formula & space group & functional & result & experiment \\
\hline
lutetium chloride & Fm-3m & r²SCAN+rVV10 & density 5.97 g cm⁻³; E_hull (compound itself excluded from the hull) 666 meV per atom; crystal binding energy relative to isolated atoms 4.09 eV atom⁻¹ & LuCl3 (C2/m): density 3.98 g/cm³ \\
TiNbMo2 & Fm-3m & r2SCAN & density 8.54 g cm⁻³; crystal binding energy relative to isolated atoms 5.67 eV atom⁻¹; density of states at the Fermi level 1.13 per eV per atom & - \\
Rb2Hg3Sn2F12 & R-3 & r²SCAN+rVV10 & density 6.26 g cm⁻³; crystal binding energy relative to isolated atoms 3.57 eV atom⁻¹ & - \\
RuH & Fm-3m & r2SCAN & density 10.84 g cm⁻³; E_hull (compound itself excluded from the hull) 145 meV per atom; crystal binding energy relative to isolated atoms 4.17 eV atom⁻¹; density of states at the Fermi level 0.54 per eV per atom & - \\